Within r2SCAN, Ti3Co2 in P4/mmm is found to have a density of 6.17 g/cm³, a formation energy ΔEcp relative to the most competing phases of 16 meV per atom, a cohesion energy of 5.01 eV per atom and a density of states at the Fermi energy of 0.71 per eV per atom.
Hf2Hg2N in P-3m1 was studied in r2SCAN, where its density equals 14.59 g/cm³, its formation energy ΔEcp relative to the most competing phases equals 13 meV per atom, its cohesion energy equals 4.53 eV per atom and its density of states at the Fermi energy equals 0.28 per eV per atom.
Within r²SCAN+U, CrNbMo2O10 in P2_1/m is found to have a density of 4.65 g/cm³ and a formation energy ΔEcp relative to the most competing phases of 56 meV per atom.
MgZrN2 in R-3m was studied in r2SCAN, where its density equals 5.21 g/cm³, its formation energy ΔEcp relative to the most competing phases equals 12 meV per atom and its cohesion energy equals 5.84 eV per atom.